DFT results

Ta₂Ni₃ (#129)
functional: r2SCAN meta-GGA
DOS(EF) (with SOC): 0.43 per eV per atom
cohesive energy with SOC: 6.04 eV atom⁻¹

Ti₂WRh₉ (#123)
functional: r2SCAN meta-GGA
DOS(EF) (with SOC): 0.54 per eV per atom
cohesive energy with SOC: 5.90 eV atom⁻¹

FrLi₂Te₂ (#129)
functional: r²SCAN+rVV10
DOS(EF) (with SOC): 0.13 per eV per atom

Sr₈Pd₂Pt (#12)
functional: r2SCAN meta-GGA
DOS(EF) (with SOC): 0.49 per eV per atom

Ti₅TaZn₄ (#123)
functional: r2SCAN meta-GGA
DOS(EF) (with SOC): 0.55 per eV per atom
cohesive energy with SOC: 3.84 eV atom⁻¹

Ir3In2Sn2 (C2/m)
functional: r2SCAN meta-GGA
DOS(EF) (with SOC): 0.64 per eV per atom

FeNi₁₄Ir (#38)
functional: r2SCAN meta-GGA
DOS(EF) (with SOC): 1.03 per eV per atom
cohesive energy with SOC: 4.69 eV atom⁻¹

La2NiPt3Sb4 (P-4m2)
functional: r2SCAN meta-GGA
DOS(EF) (with SOC): 0.33 per eV per atom

Y2TiIr3 (P63/mmc)
functional: r2SCAN meta-GGA
DOS(EF) (with SOC): 0.41 per eV per atom
cohesive energy with SOC: 6.31 eV atom⁻¹

Ca5CdPb3 (P63/mcm)
functional: r2SCAN meta-GGA
DOS(EF) (with SOC): 0.64 per eV per atom

CoRhIr₄ (#36)
functional: r2SCAN meta-GGA
DOS(EF) (with SOC): 0.95 per eV per atom
cohesive energy with SOC: 5.88 eV atom⁻¹

Ce₂UP₃ (#164)
functional: r²SCAN+rVV10
DOS(EF) (with SOC): 0.88 per eV per atom

Hf3Bi (Cmcm)
functional: r2SCAN meta-GGA
DOS(EF) (with SOC): 0.84 per eV per atom

ScMgZnSn (#47)
functional: r2SCAN meta-GGA
DOS(EF) (with SOC): 0.31 per eV per atom

Ca₂IrGe₃ (#69)
functional: r2SCAN meta-GGA
DOS(EF) (with SOC): 0.53 per eV per atom

YbFeO4 (I41/amd)
functional: r²SCAN+U
DOS(EF) (with SOC): 1.00 per eV per atom